We ran HISS on interstitial H near the interface of orthorhombic Hf0.5Zr0.5O2(100) on amorphous SiO2 (0.9 Å into the amorphous SiO2 from interface 1, bonded to 1 O at charge +1, bonded to 1 Si at charge -1) (remark: one site in one model; a metastable level in HSE06; the H stays a proton, with its electrons on the stack's own atoms; the same calculation in HSE06 missed its lab check) and found that its transition level above valence band of orthorhombic Hf0.5Zr0.5O2 (+1/0) is 6.23 eV and its transition level above valence band of orthorhombic Hf0.5Zr0.5O2 (0/-1) is 3.23 eV.